First-principles data

TiN(001)/a-HfO2/TiN(001) stack with an interstitial H, depth in electrode 3.2 Å (from interface 1), sheet density 8.6×10¹³ cm⁻² by LAK (remark: one site in one model; only its sign was checked against measurements) => shift of the electron barrier (positive if the effective work function rises) 0.00 eV